{"formula": "corundum-type Ga2O3", "case": "Ga-site Mn, charge +1, 3 unpaired electrons", "xc": "DFT (r2SCAN)", "on-site force constant of Mn along the softest direction [eV/Å²]": 27.1, "on-site force constant of Mn along the intermediate principal axis [eV/Å²]": 29.1, "on-site IFC of Mn (stiffest axis) [eV/Å²]": 29.1}